| crystal | symmetry | case | functional | result |
|---|---|---|---|---|
| SrLaAu2P2 | P-3m1, No. 164 | - | r2SCAN+rVV10+SOC | density of electronic states g(E) within roughly 0.2 eV on either side of the Fermi level 0.333 states/eV per atom |
| NbPt2 | Immm | - | DFT-HSE06 | density of electronic states g(E) within roughly 0.2 eV on either side of the Fermi level 0.412 states/eV per atom; average vF 7.987 10⁵ m/s |
| TaZrSi | Fmmm, No. 69 | - | DFT-HSE06 | density of electronic states g(E) within roughly 0.2 eV on either side of the Fermi level 0.437 states/eV per atom |
| ZrTiW2Si2 | P4mm | - | WC | density of electronic states g(E) within roughly 0.2 eV on either side of the Fermi level 0.648 states/eV per atom |
| YMnAl2 | Cmcm, No. 63 | - | DFT-r2SCAN | density of electronic states g(E) within roughly 0.2 eV on either side of the Fermi level 0.523 states/eV per atom; spin polarisation near the Fermi level -33.21 %; largest local magnetic moment (spin contribution) 3.727 μ_B |
| In4N3Sb | Pm | - | GAM | density of electronic states g(E) within roughly 0.2 eV on either side of the Fermi level 0.160 states/eV per atom |
| Hf2V3Pt | R-3m, No. 166 | uniaxial strain ε = +1.5% along [0001] | HSEsol+SOC | density of electronic states g(E) within roughly 0.2 eV on either side of the Fermi level 0.561 states/eV per atom; E_strained − E_unstrained 2.733 meV atom⁻¹; uniaxial stress (+ tensile, − compressive) 3.884 GPa |
| BaGa3Sn | I4mm, No. 107 | - | DFT-PBEsol | density of electronic states g(E) within roughly 0.2 eV on either side of the Fermi level 0.261 states/eV per atom |
| Ca2Os2Ge2C | C2/m, No. 12 | - | HISS | density of electronic states g(E) within roughly 0.2 eV on either side of the Fermi level 0.244 states/eV per atom |
| Ca3MgCu2 | P4/mmm | +1% biaxial strain in the (100) plane, other dimensions held | PBEsol+D3(BJ) | density of electronic states g(E) within roughly 0.2 eV on either side of the Fermi level 0.831 states/eV per atom |
| MgPt6Sn | P4/mmm | on the lattice of MgPt6Al | OFR2 | density of electronic states g(E) within roughly 0.2 eV on either side of the Fermi level 0.635 states/eV per atom |
| Pb3HgTe4 | P4/mmm, No. 123 | - | DFT-PBEsol | density of electronic states g(E) within roughly 0.2 eV on either side of the Fermi level 0.389 states/eV per atom; modulus of rigidity (Hill average) 18.21 GPa; aggregate Young's modulus Y (VRH) 48.23 GPa; C11 69.93 GPa; C12 47.56 GPa; C13 21.72 GPa |